Relaxed structures from a DFT study of interstitial Li at the Ga core of the 30° Shockley partial in GaAs (F-43m)

They can include metastable forms and reference structures, such as a clean host or a free molecule. Learned potentials proposed many of the starting structures, and made any amorphous part.

The defect in the dipole's cell (As288Ga288Li, net moment 1 μB), relaxed in r2SCAN:
577
Lattice="21.4436 -19.6645 0.9696 20.3312 19.6645 -0.8532 0 0 16.0337" pbc="T T T"
As 12.495 9.403 -0.362
Ga 28.723 10.24 -0.284
As 17.193 6.13 -0.186
As 24.148 6.126 -0.151
Ga 19.511 6.941 -0.152
Ga 26.451 6.948 -0.203
As 19.49 9.395 -0.164
As 26.427 9.396 -0.206
Ga 14.829 10.211 -0.235
Ga 21.806 10.211 -0.157
As 14.856 12.674 -0.208
Ga 17.249 3.676 -0.122
Ga 24.208 3.675 -0.097
As 21.812 12.666 -0.121
Ga 17.19 13.483 -0.132
Ga 24.124 13.489 -0.147
As 24.159 15.942 -0.071
Ga 15.159 0.396 0.048
Ga 22.022 0.4 0.043
As 17.255 15.94 -0.045
Ga 19.588 16.775 -0.018
As 12.899 -0.436 0.097
Ga 26.858 -2.87 0.24
Ga 12.952 -2.89 0.275
As 29.294 -6.942 0.402
As 31.642 -3.598 0.402
Ga 10.727 -6.252 0.473
Ga 31.623 -6.085 0.497
As 10.718 -3.847 0.478
As 8.396 -6.995 0.602
Ga 6.128 -2.873 0.733
Ga 33.997 -2.826 0.852
As 6.212 -0.408 0.9
Ga 3.958 0.423 0.968
As 41.222 -0.426 1.104
Ga 38.941 0.415 1.168
As 4.228 2.876 1.208
As 34.141 -0.367 1.252
Ga 6.591 3.672 1.276
As 6.642 6.135 1.372
Ga 34.498 3.757 1.498
As 34.529 6.193 1.533
Ga 8.987 6.921 1.552
Ga 11.329 10.246 1.616
As 11.415 2.794 1.681
As 32.191 2.989 1.662
As 13.686 6.123 1.718
Ga 29.899 7.009 1.681
As 29.892 9.444 1.696
Ga 13.727 3.661 1.791
As 27.617 6.142 1.793
Ga 16.011 6.94 1.802
As 16 9.399 1.782
As 22.96 9.39 1.844
Ga 18.325 10.211 1.837
Ga 25.268 10.208 1.807
As 25.264 12.655 1.84
As 9.514 -0.611 1.939
As 18.428 2.855 1.906
As 25.373 2.857 1.911
Ga 20.737 3.67 1.918
Ga 27.662 3.69 1.856
As 20.677 6.122 1.861
Ga 22.986 6.939 1.854
As 18.342 12.668 1.875
Ga 20.663 13.488 1.894
As 23.214 -0.422 2.047
As 30.04 -0.411 1.955
Ga 25.508 0.406 2.017
As 20.715 15.943 1.978
Ga 23.035 16.778 1.959
As 16.267 -0.417 2.099
Ga 11.697 0.365 2.077
Ga 18.563 0.405 2.06
As 18.736 -16.787 2.21
Ga 21.052 -15.957 2.177
As 21.042 -3.687 2.187
Ga 16.396 -2.867 2.21
Ga 23.352 -2.873 2.192
As 21.112 -13.502 2.252
Ga 16.505 -12.665 2.31
Ga 23.434 -12.686 2.263
As 16.504 -10.218 2.332
As 23.453 -10.229 2.289
Ga 18.815 -9.404 2.289
Ga 25.779 -9.419 2.334
As 18.79 -6.953 2.27
As 25.769 -6.96 2.307
Ga 14.152 -6.146 2.345
Ga 21.102 -6.139 2.256
As 14.103 -3.695 2.289
As 28.051 -3.683 2.288
Ga 30.371 -2.834 2.327
Ga 28.094 -6.142 2.379
As 30.451 -10.264 2.482
Ga 11.877 -9.429 2.463
As 11.86 -6.991 2.488
As 32.793 -6.939 2.537
Ga 9.548 -2.962 2.46
Ga 32.156 0.653 2.484
Ga 7.235 -6.191 2.623
As 7.251 -3.756 2.688
Ga 35.134 -6.154 2.753
As 35.189 -3.691 2.839
Ga 37.546 -2.891 2.934
Ga 7.526 0.396 2.89
As 2.841 -0.422 2.972
Ga 0.56 0.418 3.033
As 37.769 -0.434 3.139
Ga 35.494 0.395 3.244
As 7.782 2.835 3.286
As 35.614 2.871 3.458
Ga 10.158 3.58 3.603
As 10.163 6.069 3.592
Ga 33.382 6.995 3.559
As 12.494 9.402 3.648
Ga 31.064 3.843 3.695
As 31.054 6.256 3.676
Ga 12.49 6.925 3.696
Ga 28.735 10.229 3.723
As 14.924 2.845 3.838
As 28.828 2.86 3.843
As 17.187 6.123 3.823
Ga 26.458 6.954 3.804
As 19.488 9.392 3.844
As 26.431 9.401 3.8
Ga 14.825 10.217 3.773
As 14.846 12.683 3.802
As 21.913 2.852 3.932
Ga 17.245 3.667 3.89
Ga 24.21 3.674 3.911
As 24.155 6.126 3.855
Ga 19.507 6.937 3.857
Ga 21.805 10.21 3.852
As 21.816 12.666 3.887
Ga 17.18 13.487 3.879
Ga 24.13 13.488 3.861
As 24.175 15.944 3.938
Ga 22.053 0.402 4.04
Ga 28.902 0.384 3.984
As 17.234 15.945 3.971
Ga 19.565 16.776 3.994
As 19.762 -0.419 4.056
As 26.624 -0.426 4.058
Ga 15.062 0.397 4.085
As 22.189 -16.784 4.175
Ga 17.587 -15.958 4.229
Ga 24.522 -15.957 4.186
As 17.575 -3.691 4.209
As 24.53 -3.695 4.219
Ga 19.874 -2.87 4.181
As 12.751 -0.439 4.178
As 17.644 -13.502 4.297
As 24.589 -13.5 4.27
Ga 19.957 -12.682 4.263
Ga 26.923 -12.691 4.333
As 19.969 -10.227 4.29
Ga 15.351 -9.408 4.347
Ga 22.286 -9.412 4.289
As 15.328 -6.962 4.332
As 22.268 -6.958 4.269
Ga 17.631 -6.141 4.275
Ga 24.587 -6.149 4.295
Ga 12.938 -2.885 4.295
Ga 26.844 -2.872 4.256
As 13.05 -10.238 4.433
As 26.952 -10.227 4.353
As 29.298 -6.938 4.41
As 31.657 -3.588 4.404
Ga 29.287 -9.415 4.459
Ga 10.684 -6.153 4.497
Ga 31.628 -6.076 4.502
As 10.647 -3.693 4.513
As 8.389 -6.994 4.609
Ga 6.162 -2.903 4.735
Ga 34.036 -2.855 4.851
As 6.346 -0.439 4.882
Ga 4.05 0.416 4.967
Ga 32.252 0.65 4.955
As 41.148 -0.423 5.124
Ga 38.862 0.416 5.195
As 4.242 2.874 5.212
As 34.38 -0.436 5.272
Ga 6.595 3.681 5.275
As 6.644 6.142 5.375
Ga 34.514 3.764 5.487
As 34.538 6.198 5.542
As 32.228 2.989 5.643
Ga 8.987 6.925 5.557
Ga 11.327 10.25 5.624
As 11.38 2.779 5.704
As 13.675 6.107 5.73
Ga 29.901 7.006 5.709
As 29.893 9.439 5.714
Ga 13.717 3.64 5.806
Ga 27.66 3.689 5.833
As 27.615 6.141 5.8
Ga 16.005 6.931 5.81
As 15.995 9.392 5.788
Ga 18.322 10.206 5.844
Ga 25.268 10.201 5.817
As 18.438 2.855 5.911
As 25.371 2.855 5.919
Ga 20.745 3.67 5.926
As 20.68 6.122 5.867
Ga 22.99 6.937 5.859
As 22.96 9.388 5.852
As 25.259 12.648 5.853
As 18.34 12.663 5.878
Ga 20.661 13.485 5.898
As 30.224 -0.361 5.957
Ga 18.6 0.405 6.04
Ga 25.478 0.403 6.047
As 20.712 15.941 5.977
Ga 23.029 16.779 5.958
As 16.315 -0.425 6.056
As 23.194 -0.425 6.071
As 18.716 -16.786 6.22
Ga 21.037 -15.956 6.187
As 21.041 -3.689 6.2
Ga 16.414 -2.877 6.206
Ga 23.349 -2.875 6.203
Ga 11.62 0.369 6.237
As 21.105 -13.5 6.261
Ga 16.51 -12.661 6.316
Ga 23.428 -12.68 6.272
As 16.508 -10.216 6.343
As 23.453 -10.223 6.298
Ga 18.817 -9.404 6.3
Ga 25.78 -9.411 6.344
As 18.791 -6.953 6.283
As 25.776 -6.951 6.315
Ga 14.167 -6.163 6.342
Ga 21.102 -6.141 6.267
As 14.125 -3.714 6.277
As 28.072 -3.664 6.291
Ga 30.397 -2.798 6.325
Ga 11.883 -9.45 6.444
As 11.875 -7.017 6.442
Ga 28.103 -6.128 6.385
As 30.45 -10.261 6.49
As 32.789 -6.936 6.547
Ga 7.233 -6.213 6.638
Ga 9.53 -3.014 6.619
As 7.228 -3.776 6.723
Ga 35.129 -6.153 6.774
As 35.175 -3.692 6.875
As 2.84 -0.418 6.936
Ga 37.528 -2.881 6.956
Ga 0.56 0.421 7.003
Ga 7.339 0.424 6.972
As 9.513 -0.621 7.243
As 37.708 -0.42 7.199
Ga 35.425 0.45 7.327
As 7.756 2.847 7.298
As 35.603 2.905 7.479
Ga 10.149 3.593 7.626
As 10.154 6.077 7.602
Ga 33.377 6.994 7.567
Ga 31.073 3.744 7.679
As 31.071 6.188 7.679
Ga 12.487 6.927 7.705
As 12.493 9.403 7.655
Ga 28.727 10.223 7.733
As 14.947 2.847 7.844
As 28.809 2.887 7.842
As 17.194 6.13 7.829
Ga 26.455 6.942 7.813
As 26.428 9.39 7.81
Ga 14.827 10.211 7.781
As 14.854 12.673 7.809
Ga 28.982 0.445 7.92
As 21.914 2.851 7.943
Ga 17.258 3.678 7.894
Ga 24.214 3.673 7.919
As 24.151 6.124 7.866
Ga 19.513 6.941 7.864
As 19.488 9.394 7.852
Ga 21.804 10.209 7.86
As 21.806 12.662 7.896
Ga 17.186 13.484 7.884
Ga 24.118 13.48 7.87
As 24.139 15.932 7.945
As 26.692 -0.413 8.035
As 17.248 15.94 7.97
Ga 19.579 16.776 8
As 12.967 -0.462 8.128
As 19.741 -0.418 8.076
Ga 15.213 0.407 8.058
Ga 22.036 0.399 8.062
As 22.188 -16.783 8.176
Ga 17.584 -15.953 8.245
Ga 24.521 -15.956 8.188
As 17.57 -3.69 8.222
As 24.54 -3.687 8.226
Ga 19.871 -2.869 8.192
As 17.642 -13.498 8.309
As 24.587 -13.5 8.273
Ga 19.956 -12.68 8.275
Ga 26.923 -12.696 8.342
As 19.972 -10.225 8.3
Ga 22.289 -9.409 8.3
As 15.322 -6.964 8.346
As 22.273 -6.955 8.278
Ga 17.626 -6.141 8.286
Ga 24.593 -6.142 8.303
Ga 12.99 -2.923 8.294
Ga 26.857 -2.862 8.255
As 13.037 -10.229 8.446
As 26.951 -10.231 8.362
Ga 15.345 -9.412 8.357
As 29.294 -6.939 8.419
As 31.641 -3.59 8.415
Ga 29.284 -9.415 8.467
Ga 10.736 -6.307 8.485
Ga 31.622 -6.076 8.513
As 10.759 -3.9 8.49
As 8.397 -7.01 8.617
Ga 6.106 -2.902 8.746
Ga 33.998 -2.82 8.873
As 6.14 -0.43 8.905
Ga 3.901 0.439 8.992
As 41.204 -0.425 9.123
Ga 38.926 0.415 9.179
As 4.221 2.883 9.225
As 34.178 -0.374 9.289
Ga 6.588 3.678 9.297
As 6.638 6.14 9.391
Ga 34.498 3.756 9.521
As 34.532 6.193 9.554
Ga 8.984 6.926 9.571
Ga 11.328 10.249 9.633
As 11.428 2.805 9.692
As 32.193 3.009 9.69
As 13.689 6.127 9.734
Ga 29.908 6.998 9.694
As 29.895 9.434 9.716
As 9.585 -0.627 9.788
Ga 13.744 3.668 9.809
As 27.621 6.139 9.81
Ga 16.016 6.942 9.819
As 16.001 9.4 9.799
Ga 25.271 10.207 9.823
As 18.435 2.856 9.922
As 25.38 2.856 9.929
Ga 20.743 3.673 9.933
Ga 27.67 3.687 9.865
As 20.68 6.125 9.876
Ga 22.989 6.94 9.869
As 22.962 9.392 9.86
Ga 18.325 10.211 9.854
As 18.341 12.667 9.89
As 25.267 12.656 9.855
Ga 20.661 13.486 9.911
As 30.037 -0.414 9.975
Ga 25.524 0.404 10.034
As 20.709 15.942 9.994
Ga 23.026 16.775 9.978
As 16.299 -0.42 10.108
As 23.226 -0.42 10.07
Ga 11.775 0.387 10.063
Ga 18.587 0.407 10.074
As 18.728 -16.787 10.225
Ga 21.043 -15.955 10.195
As 21.046 -3.686 10.207
Ga 16.416 -2.872 10.225
Ga 23.356 -2.872 10.21
As 21.108 -13.501 10.269
Ga 16.505 -12.664 10.328
Ga 23.43 -12.684 10.282
As 23.451 -10.227 10.308
Ga 18.816 -9.404 10.307
As 18.793 -6.953 10.29
As 25.768 -6.958 10.325
Ga 21.104 -6.138 10.274
As 14.127 -3.712 10.309
As 28.05 -3.682 10.303
Ga 30.37 -2.832 10.342
Ga 32.169 0.655 10.3
As 16.507 -10.217 10.352
Ga 25.777 -9.416 10.353
Ga 14.164 -6.162 10.36
Ga 28.093 -6.14 10.396
Ga 9.566 -3.015 10.425
As 30.449 -10.26 10.499
Ga 11.883 -9.447 10.479
As 11.874 -7.013 10.503
As 32.793 -6.936 10.552
Ga 7.241 -6.197 10.637
As 7.255 -3.755 10.695
Ga 35.135 -6.156 10.772
Ga 7.498 0.4 10.795
As 35.191 -3.695 10.857
Ga 37.548 -2.894 10.954
As 2.816 -0.425 10.993
Ga 0.541 0.421 11.051
As 37.787 -0.439 11.167
Ga 35.513 0.374 11.26
As 7.803 2.821 11.287
As 35.619 2.859 11.476
Ga 10.18 3.586 11.625
As 10.165 6.073 11.604
Ga 33.385 6.997 11.578
Ga 31.072 3.846 11.706
As 31.057 6.26 11.703
Ga 12.493 6.928 11.713
As 12.495 9.404 11.664
Ga 28.736 10.233 11.737
As 17.192 6.127 11.839
Ga 26.458 6.956 11.817
As 26.432 9.404 11.817
Ga 14.827 10.217 11.791
As 14.849 12.681 11.82
As 14.934 2.853 11.855
As 21.913 2.854 11.949
As 28.834 2.873 11.865
Ga 17.252 3.672 11.905
Ga 24.211 3.676 11.924
As 24.156 6.128 11.872
Ga 19.511 6.94 11.873
As 19.491 9.395 11.86
Ga 21.808 10.213 11.868
As 21.819 12.668 11.903
Ga 17.182 13.484 11.897
Ga 24.133 13.491 11.877
As 24.182 15.946 11.948
Ga 28.923 0.404 11.999
As 17.238 15.941 11.988
Ga 19.569 16.774 12.014
As 12.79 -0.44 12.15
As 19.763 -0.417 12.08
As 26.644 -0.421 12.083
Ga 15.089 0.405 12.078
Ga 22.055 0.403 12.059
As 22.185 -16.783 12.19
Ga 17.585 -15.958 12.248
Ga 24.519 -15.955 12.207
As 17.577 -3.689 12.232
As 24.534 -3.691 12.239
Ga 19.877 -2.868 12.2
As 17.644 -13.502 12.315
As 24.587 -13.499 12.288
Ga 19.957 -12.681 12.282
As 19.969 -10.225 12.309
Ga 22.286 -9.41 12.308
As 22.269 -6.956 12.288
Ga 17.632 -6.14 12.294
Ga 24.589 -6.146 12.314
Ga 12.947 -2.89 12.298
Ga 26.85 -2.869 12.273
Ga 26.922 -12.691 12.355
As 26.952 -10.227 12.37
Ga 15.352 -9.407 12.367
As 15.329 -6.961 12.356
As 29.298 -6.937 12.426
As 31.657 -3.586 12.421
As 13.052 -10.236 12.458
Ga 29.287 -9.414 12.478
Ga 10.688 -6.155 12.491
Ga 31.628 -6.075 12.519
As 10.656 -3.695 12.495
As 8.391 -6.989 12.625
Ga 6.171 -2.896 12.749
As 6.381 -0.433 12.847
Ga 32.267 0.653 12.772
Ga 34.038 -2.857 12.867
Ga 4.073 0.412 12.954
As 41.159 -0.426 13.151
Ga 38.878 0.417 13.214
As 4.25 2.87 13.223
As 34.377 -0.433 13.294
Ga 6.607 3.662 13.293
As 6.65 6.129 13.387
Ga 34.527 3.761 13.502
As 34.54 6.196 13.56
Ga 8.991 6.92 13.575
Ga 11.328 10.248 13.641
As 11.4 2.798 13.709
As 32.235 2.974 13.67
As 13.683 6.118 13.746
Ga 29.895 7.02 13.721
As 29.89 9.451 13.733
Ga 13.726 3.654 13.824
Ga 27.653 3.698 13.847
As 27.613 6.148 13.818
Ga 16.01 6.938 13.827
As 16 9.397 13.805
Ga 25.269 10.207 13.833
As 18.434 2.857 13.93
As 25.367 2.859 13.937
Ga 20.742 3.672 13.942
As 20.68 6.124 13.884
Ga 22.989 6.94 13.875
As 22.961 9.391 13.868
Ga 18.326 10.209 13.861
As 18.346 12.665 13.896
As 25.264 12.654 13.869
Ga 20.667 13.488 13.916
As 30.263 -0.351 13.994
As 20.724 15.943 13.994
Ga 23.044 16.782 13.975
As 16.294 -0.418 14.079
As 23.191 -0.423 14.09
Ga 11.598 0.372 14.145
Ga 18.584 0.406 14.059
Ga 25.475 0.407 14.059
As 18.722 -16.786 14.236
Ga 21.042 -15.955 14.207
As 21.04 -3.687 14.22
Ga 16.402 -2.87 14.222
Ga 23.349 -2.874 14.221
As 21.107 -13.5 14.279
Ga 16.512 -12.661 14.334
Ga 23.429 -12.679 14.291
As 23.454 -10.222 14.316
Ga 18.816 -9.402 14.318
As 18.789 -6.951 14.303
As 25.778 -6.949 14.333
Ga 21.1 -6.139 14.286
As 14.111 -3.701 14.3
As 28.077 -3.661 14.309
Ga 30.404 -2.801 14.349
As 16.507 -10.214 14.364
Ga 25.782 -9.41 14.362
Ga 14.158 -6.15 14.359
Ga 28.107 -6.127 14.403
As 30.452 -10.265 14.506
Ga 11.878 -9.429 14.462
As 11.863 -6.992 14.462
As 32.79 -6.938 14.562
Ga 9.535 -2.965 14.583
Ga 7.235 -6.194 14.656
As 7.24 -3.759 14.735
Ga 35.131 -6.156 14.791
As 35.178 -3.693 14.89
As 2.877 -0.417 14.944
Ga 37.533 -2.893 14.973
Ga 0.591 0.419 15.019
Ga 7.409 0.406 14.952
As 9.578 -0.601 15.059
As 37.733 -0.433 15.218
Ga 35.466 0.444 15.335
As 7.768 2.837 15.314
As 35.615 2.904 15.496
Li 32.222 0.867 15.646
Ga 10.156 3.583 15.64
As 10.159 6.071 15.618
Ga 33.383 7.007 15.582
Ga 31.051 3.785 15.698
As 31.07 6.215 15.696
Ga 12.488 6.927 15.721
Ga 28.95 0.445 15.945
As 14.94 2.845 15.863
As 28.798 2.893 15.859
As 21.908 2.852 15.96
As 19.724 -0.416 16.095
As 26.675 -0.42 16.053
As 22.198 -16.785 16.192
Ga 24.532 -15.961 16.205
As 17.558 -3.684 16.24
As 24.539 -3.688 16.243
Ga 19.861 -2.867 16.209
Ga 17.599 -15.951 16.263
As 17.645 -13.497 16.326
As 24.593 -13.504 16.288
Ga 19.959 -12.679 16.292
As 19.973 -10.225 16.317
Ga 22.29 -9.409 16.317
As 22.273 -6.955 16.295
Ga 17.619 -6.135 16.304
Ga 24.593 -6.143 16.32
Ga 26.93 -12.702 16.355
As 26.954 -10.235 16.376
Ga 15.341 -9.402 16.375
As 15.312 -6.954 16.365
As 13.032 -10.215 16.462
Ga 29.286 -9.419 16.484
